DFT results

Calculations on an O atom (bonded to 3 In at 2.09 to 2.11 Å) in InGaZnO4 in a low-density amorphous state at 4.75 g/cm³ (defect-free, quenched sample 2) with DFT (r2SCAN) (remark: such values missed their lab check; a learned potential made the glass) yield a quadrupole coupling C_Q of ¹⁷O of 4.20 MHz and a field-gradient asymmetry η of 0.39.
With rev-vdW-DF2, we obtain for the Si-terminated C54 TiSi2(111) slab with Al substituted at one Si site 3.1 Å below the surface (axes a < b < c) (remark: this method missed its lab check on pure metals; the clean surface is partly reconstructed) a substitution energy (Al taken from solid Al, Si returned to solid Si) of 0.22 eV and a segregation energy (from the like site 4.4 Å deep, negative if this site is favored) of -0.09 eV.
With rev-vdW-DF2, we obtain for HI on I-precovered Ru(0001) (5.9 I/nm²) (1.02 nm² cell) a shortest bond from adsorbate I to surface Ru of 2.75 Å and a I-H bond length within the adsorbate of 1.70 Å.
With r²SCAN+SOC, we obtain for Ir3Sn7 [#229] (r2SCAN structure) a product ρλ of resistivity and mean free path (constant mean free path) of 95.4 ×10⁻¹⁶ Ω m².
With ωB97M-V//PBE0-D3(BJ), we obtain for the gas-phase reaction NbI → Nb + I (remark: not checked against measurements; spin-orbit coupling is treated only roughly) a bond dissociation enthalpy at 298 K of 291.3 kJ/mol, a Gibbs energy of reaction at 298 K and 1 bar of 264 kJ/mol, a Gibbs energy of reaction at 500 K and 1 bar of 246 kJ/mol and a Gibbs energy of reaction at 700 K and 1 bar of 227 kJ/mol.
Calculations on one CH4 molecule in SiO2 in a low-density amorphous state (at one cell's lowest site, centred 3.45 Å from the nearest atom of the undisturbed glass, closest contact H to O 2.72 Å, at rest) with r²SCAN+rVV10 (remark: the glass is a bond-switching model) yield a harmonic wavenumber of the guest with the glass held still (7th highest mode) of 1310 cm-1, a harmonic wavenumber of the guest with the glass held still (8th highest mode) of 1310 cm-1, a harmonic wavenumber of the guest with the glass held still (9th highest mode) of 1310 cm-1, a harmonic wavenumber of the guest with the glass held still (10th highest mode) of 160 cm-1, a harmonic wavenumber of the guest with the glass held still (11th highest mode) of 140 cm-1 and a harmonic wavenumber of the guest with the glass held still (12th highest mode) of 90 cm-1.
Calculations on e + PF2Cl → F + PFCl+ + 2e (dissociative ionization, gas phase) with r²SCAN-D4//ωB97X-D3(BJ) (remark: not checked against measurements) yield a thermochemical threshold energy at 0 K of 14.04 eV.
Calculations on the reaction MoH2Cp2* → MoHCp2* + H* on Mo(110) precovered with 11.4 H per nm² (1.75 nm² cell) with harmonic transition-state theory on RPBE//rev-vdW-DF2 (remark: may be too fast, as any rise to the separated fragments isn't counted) yield a log10 of the reaction probability per collision from the gas (300 °C, if the layer doesn't block it) of 0.0.